| compound | space group | system | functional | remark | result |
|---|---|---|---|---|---|
| wurtzite-phase AlN in which 25% of the cations are replaced by magnesium and 25% by hafnium, with every second basal cation layer left undoped | - | no external stress, supercell composition Al24Mg12Hf12N48 | r2SCAN+rVV10 | - | effective number of nearest neighbors of N 3.8; mean bond length of nitrogen atoms 1.976 Å |
| tetragonal rutile SnO2 | - | point defect Fe_{Sn}, charge +1, spin 3/2, about D2h symmetry, nucleus: Sn with 6 O at 2.04 to 2.12 Å, 3.17 Å from the atom with the most spin, mean of 2 alike | r2SCAN on HSE06 geometries | the ground state is unsure; the isotropic part lacks core polarization | a_iso(¹¹⁹Sn) -71.7 MHz; axial component b of the tin-119 hyperfine tensor (A∥ = A_iso + 2b) -4.14 MHz |
| (0001) face of beta-Si3N4 bearing 6.0 NH2 and 6.0 NH species per square nanometre | - | surface N atom (bonded to 2 H and Si, and to Al of the adsorbate; donating an H bond to N; level with the adsorbate-free surface's top heavy atom; one of 2 alike) beside the adsorbed product of the step N-H* + AlMe2(OiPr) → N-AlMe(OiPr)* + CH4, areal coverage of 0.67 per square nanometer | r2SCAN+rVV10 | the product may have lower forms | N-H bond distance 1.02 Å; N-Si bond distance 1.78 Å; r(N_surf–Al_ads) 2.26 Å; r(H···N) as hydrogen-bond donor 2.25 Å |
| TiF4 adsorbed on the fluorinated α-Al2O3(0001) surface with a bridging F density of 15.3 nm⁻² | - | non-dissociative adsorption, θ = 0.73 nm⁻² | RPBE-D3//r2SCAN+rVV10 | not checked against measurements | adsorption energy (negative if bound) -0.24 eV |
| niobium carbide NbC | Fm-3m | point defect Al_{i} | RPBE on r2SCAN geometries | not checked against measurements; the ideal crystal is unstable in this method | Al defect formation energy (reference: elemental bulk Al) 6.74 eV |
| single gas-phase pair of neutral F and Sr atoms | - | pair energy minus the sum of the isolated-atom energies, lowest state found | scalar-relativistic LDA | not checked against measurements | interaction energy at a separation of 0.15 Å 11253.7 eV; interaction energy at a separation of 0.2 Å 6595.3 eV; interaction energy at a separation of 0.25 Å 4181.8 eV; interaction energy at a separation of 0.3 Å 2747.2 eV; interaction energy at a separation of 0.35 Å 1869.0 eV; interaction energy at a separation of 0.4 Å 1315.6 eV |
| Rh thermal ALD process [RhCl(CO)2]2/NH3 on Rh(211) | - | doses: 10 Pa for 2 s then 100 Pa for 10 s, with 5 s purges | a mean-field microkinetic model on optB88-vdW//rev-vdW-DF2 (worse than guessing on published processes) | this model missed its lab check; every site acts as a step edge in the model; the model has no sink for the precursor's carbon, so any that stays limits growth; near this end, growth may be false, as it's under a layer whose volatility is assumed | ALD window lower temperature limit, 50–400 °C scan 75 °C |
| rutile TiO2 | P42/mnm | point defect Mg_{i} | DD-RSH-CAM | - | distance between Mg and its nearest neighbor O in the +2 charge state 1.86 Å; distance between Mg and its nearest neighbor O in the +1 charge state 1.86 Å |
| single gas-phase pair of neutral Be and F atoms | - | lowest-lying state found, central collision (b = 0), energy in the centre-of-mass frame | scalar-relativistic Hartree-Fock | not checked against measurements | minimum internuclear distance at a collision energy of 1 eV 0.984 Å; minimum internuclear distance at a collision energy of 3 eV 0.947 Å; minimum internuclear distance at a collision energy of 10 eV 0.860 Å; minimum internuclear distance at a collision energy of 30 eV 0.731 Å; minimum internuclear distance at a collision energy of 100 eV 0.541 Å; minimum internuclear distance at a collision energy of 300 eV 0.3346 Å |
| gaseous CuCp(OH2)⁻ | - | doublet, in loosely held pieces, anion of: aqua(cyclopentadienyl)copper | ωB97X-D3(BJ) | - | zero-point vibrational energy (ZPVE) 2.843 eV |
| C in place of one Ni atom 3.3 Å below the Ni/Si-terminated NiSi(010) surface | - | axes b < a < c, C relaxes off the site | r2SCAN+rVV10 on rescaled rev-vdW-DF2 geometries | the same calculation in rev-vdW-DF2 missed its lab check on pure metals | substitutional defect formation energy E_f (μ_C from gas-phase CH4 minus 2 H2, μ_Ni from the ferromagnetic elemental solid) 4.48 eV; E_seg (vs. equivalent site 5.0 Å deep, negative when this site is preferred) -0.24 eV |
| gaseous MoOCl(OH) | - | name: chloro(hydroxo)oxomolybdenum | ωB97M-V//ωB97X-D3(BJ) | the singlet is spin-contaminated, so the true gap may differ much | singlet–triplet electronic energy gap (ES − ET) 0.22 eV |
| single gas-phase pair of neutral P and Ti atoms | - | pair energy minus the sum of the isolated-atom energies, lowest state found | scalar-relativistic r2SCAN | not checked against measurements | interaction energy at a separation of 0.15 Å 11367.7 eV; interaction energy at a separation of 0.2 Å 6512.0 eV; interaction energy at a separation of 0.25 Å 4147.4 eV; interaction energy at a separation of 0.3 Å 2821.2 eV; interaction energy at a separation of 0.35 Å 1925.6 eV; interaction energy at a separation of 0.4 Å 1353.0 eV |
| amorphous In-Ga-Zn oxide (In:Ga:Zn = 1:1:4) | - | O atom (bonded to 1 In, 1 Ga and 2 Zn; 2.83 Å from the defect) at interstitial H (charge +1; as a hydroxyl; nearest metals Zn at 2.5 Å, Zn at 2.5 Å, In at 2.6 Å, Zn at 2.7 Å and In at 2.7 Å) | r2SCAN | such values missed their lab check; a learned potential made the glass; includes a lasting rearrangement of the glass | ¹⁷O C_Q 2.69 MHz; EFG tensor asymmetry 0.28 |
| gas-phase reaction TiCp2Me2 → TiCp2Me + Me | - | - | PBE0-D3(BJ) | - | bond dissociation enthalpy at 298 K 165.6 kJ mol⁻¹; ΔS of reaction at T = 298 K and p = 1 bar 181 J/(mol K) |
| SiCl3F(a) → SiCl3(a) + F(a) on the Si-terminated (111) face of CoSi2 | - | - | rev-vdW-DF2 | - | breaking F-Si bond distance at the TS 1.73 Å; rigid-slab imaginary frequency at the first-order saddle point, given as a positive number 145 cm⁻¹; net QTAIM charge on the adsorbate in the transition state -0.38 e; ZPVE correction to the forward barrier height -0.04 eV |